Computed values

crystal	method	remark	electronic reaction energy [eV]	reaction free energy with each gas at 1 bar (200 °C) [eV]	reaction free energy with each gas at 1 bar (300 °C) [eV]	reaction free energy with each gas at 1 bar (400 °C) [eV]
the reaction Mo(CH2CHCH2)Cp(CO)2(g) + 8 NH3(g) → Mo(s) + 8 HCN(g) + 2 CO(g) + 13 H2(g)	RPBE//rev-vdW-DF2	this method missed its lab check, putting depositions too far uphill	17.33	5.17	3.28	1.36
RuO<sub>4</sub>(g) + 4 HCOOH(g) → Ru(s) + 4 CO<sub>2</sub>(g) + 4 H<sub>2</sub>O(g)	r2SCAN+rVV10//rev-vdW-DF2	this method missed its lab check, putting depositions too far uphill	-6.90	-8.79	-9.18	-9.57